DFT results

compound & symmetry & theory & result \\
\hline
Li2Cu2HfSe4 & P222 & DFT-PBE & net magnetization 0.0 μB per atom \\
KHAs2O6 & C2 & hybrid DFT (HSE06) & calculated smallest valence-to-conduction band separation at the same k-point 4.75 eV; ρ 2.89 g/cm3; signed distance to the hull of all other phases (positive above) 124 meV/atom \\